{"formula": "EuZn2Ge2", "sg": "P4/nmm, no. 129", "case": "shear strain of +1.5% between the [110] and [001] directions", "xc": "CHGNet 0.3.0 (machine-learned potential)", "energy relative to the unstrained cell [meV/atom]": -0.120, "shear stress [GPa]": 0.059}